First-principles data

Q: What does r²SCAN give for Cu2 Nb1 Si4 Zr1 in P4mm, #99?
A: The Zr 4d PDOS per atom integrated over occupied states is 3.4, the EF-referenced center of mass of the occupied Zr 4d partial DOS is -2.46 eV, the Nb 4d PDOS per atom integrated over occupied states is 4.6, the EF-referenced center of mass of the occupied Nb 4d partial DOS is -2.85 eV, the Cu 3d PDOS per atom integrated over occupied states is 9.7 and the EF-referenced center of mass of the occupied Cu 3d partial DOS is -3.86 eV.